Within r2SCAN, a neutral indium self-interstitial in Ca5 In1 (#123) (24-atom cell) is found to have a density of electronic states g(E) within roughly 0.4 eV on either side of the Fermi level of 0.868 states/eV per atom.
Zr2PdSi2 (P4/mbm) was studied in HSE06, where its density of electronic states g(E) within roughly 0.4 eV on either side of the Fermi level equals 0.288 states/eV per atom.
Within PBEsol, a neutral Ir vacancy in Mg4IrPdIn2 (P-6m2) (32-atom cell) is found to have a density of electronic states g(E) within roughly 0.4 eV on either side of the Fermi level of 0.418 states/eV per atom.
Cu2 In1 Pt3 (#12) was studied in HSE12s, where its density of electronic states g(E) within roughly 0.4 eV on either side of the Fermi level equals 0.252 states/eV per atom.
Within MS-PBEl, Ag1 Sc2 Si2 (#127) is found to have a density of electronic states g(E) within roughly 0.4 eV on either side of the Fermi level of 0.451 states/eV per atom.
Within r2SCAN, a neutral scandium antisite on the lanthanum site in La1 Sc1 Zn4 (#216) (24-atom cell) is found to have a density of electronic states g(E) within roughly 0.4 eV on either side of the Fermi level of 0.678 states/eV per atom.
A neutral gallium antisite on the manganese site in Cu1 Ga2 Mn1 Rh4 (#123) (32-atom cell) was studied in r2SCAN (remark: not the ground state), where its density of electronic states g(E) within roughly 0.4 eV on either side of the Fermi level equals 0.628 states/eV per atom, its degree of spin polarisation around EF equals 12.18 %, its total spin magnetic moment of the cell equals 13.73 Bohr magnetons and its largest local spin magnetic moment μ_spin equals 3.954 Bohr magnetons.
Se7 Ta1 Te1 W3 (#156) was studied in rVV10 (remark: doubtful: the cells may be in different spin or electronic states, so their differences needn't come from the stated change), where its density of electronic states g(E) within roughly 0.4 eV on either side of the Fermi level equals 0.274 states/eV per atom.
Si substituting for Ge in Co2AlGe (P4/mmm) (1 in 8) was studied in LDA, where its density of electronic states g(E) within roughly 0.4 eV on either side of the Fermi level equals 0.538 states/eV per atom.
Germanium incorporated on the gallium sublattice in Ga2 N1 Sc6 (#225) (1 in 8) was studied in PBEsol, where its density of electronic states g(E) within roughly 0.4 eV on either side of the Fermi level equals 0.858 states/eV per atom.
Within r2SCAN, Cr6 Ge6 Zr1 (#191) is found to have a density of electronic states g(E) within roughly 0.4 eV on either side of the Fermi level of 0.726 states/eV per atom.
Within HSE12s, a neutral missing hafnium atom (site 2 of 2) in C4 Hf2 Nb1 Ti1 (#10) (32-atom cell) is found to have a density of electronic states g(E) within roughly 0.4 eV on either side of the Fermi level of 0.185 states/eV per atom.
Within HSE06, bismuth incorporated on the germanium sublattice in As1 Ge3 La1 Rh6 (#187) (1 in 9) is found to have a density of electronic states g(E) within roughly 0.4 eV on either side of the Fermi level of 0.279 states/eV per atom.
Within HSE06, chromium incorporated on the gold sublattice in L12-ordered Au₃Cu (16.7% Cr) is found to have a density of electronic states g(E) within roughly 0.4 eV on either side of the Fermi level of 0.239 states/eV per atom, a degree of spin polarisation around EF of -17.73 %, a total spin magnetic moment of the cell of 4.67 Bohr magnetons and a largest local spin magnetic moment μ_spin of 4.159 Bohr magnetons.
A neutral O vacancy (site 2 of 2) in La2IrRhP2O2 (P-4m2) (32-atom cell) was studied in LDA, where its density of electronic states g(E) within roughly 0.4 eV on either side of the Fermi level equals 0.507 states/eV per atom.
Sodium incorporated on the aluminum sublattice (site 2 of 2) in D022 NbAl₃ (#139) (6.67% Na) was studied in HSE06, where its density of electronic states g(E) within roughly 0.4 eV on either side of the Fermi level equals 0.299 states/eV per atom.